DFT results

r²SCAN predicts that MgNa2SnS4 (space group I-4) has an elastic constant C13 of 28.63 GPa, an elastic constant C33 of 23.72 GPa, an elastic constant C44 of 17.72 GPa, a Poisson's ratio (Hill average) of 0.352, a longitudinal speed of sound in a polycrystal of 3.960 km/s and a transverse speed of sound in a polycrystal of 1.893 km/s.
GGA-PBEsol gives Mo3W3Si2 (space group R32, #155) ((0001) plane strained biaxially by -1%) a calculated band gap of 0.00 eV.
PET-OMat-S (machine-learned potential) predicts that Ta4Ru5 (space group I4/mmm) (remark: without LO-TO splitting) has a highest zone-center phonon of 238 cm-1.
SCAN+rVV10 predicts that LaAgIn4Ga2 (space group P4/mmm) (remark: doubtful: it includes the strain energy of another functional's geometry) has a formation energy of -0.38 eV/atom.
r²SCAN predicts that ZrNi2P2 (space group I4/mmm, #139) has a formation energy of -0.92 eV/atom.
LDA gives W2S2SeTe (space group P3m1) (-2% biaxial strain in the (0001) plane) a calculated smallest direct gap of 1.374 eV.
SCAN+rVV10 predicts that YFeO3 (space group R-3c, #167) has a magnetic moment of 0.98 μB/atom.
SevenNet-l3i5 (machine-learned potential) gives SbB4N5 (space group I-4) (on the lattice of AlB4N5) a bulk modulus of 434 GPa.
GGA-PBEsol predicts that Ca2MgPd4Ga3 (space group P-4m2) has a lowest optical phonon at the zone centre (negative if imaginary) of 55.56 cm⁻¹.
DD-r2SCANH predicts that Li2BaSnO4 (space group I-42m) has a calculated band gap of 5.50 eV.
HSE gives MgCd4O5 (space group I4/m, #87) a lattice constant a of 7.335 Å, a lattice constant c of 4.635 Å, a density of 7.377 g/cm³, a mean distance to the nearest neighbour of 2.227 Å, a shortest distance from Mg to its first shell of neighbours of 2.155 Å and a longest distance from Mg to its first shell of neighbours of 2.318 Å.
GGA-PBEsol predicts that B19 VPt (space group Pmma) has a formation energy of -0.58 eV/atom.
GGA-PBEsol gives YAl2Ga6 (space group P6/mmm, #191) a lattice constant a of 7.894 Å, a lattice constant c of 3.030 Å, a density of 5.698 g/cm³ and a mean distance to the nearest neighbour of 2.690 Å.
r2SCAN+rVV10 gives Co3Si (space group P63/mmc) (+3% uniaxial strain along [1-100]) a density of states within about 0.2 eV of the Fermi level of 0.944 states/eV per atom, an energy relative to the unstrained cell of 10.73 meV/atom and a uniaxial stress, positive in tension of 11.12 GPa.
r2SCAN+D3(BJ) gives WNb2S4Se2 (space group P3m1, #156) a lattice constant a of 3.321 Å, a lattice constant c of 19.14 Å, a density of 5.957 g/cm³ and a mean distance to the nearest neighbour of 2.489 Å.
GGA-PBEsol gives Al6Ge5 (space group R-3c, #167) an electron effective mass of 0.19 m_e.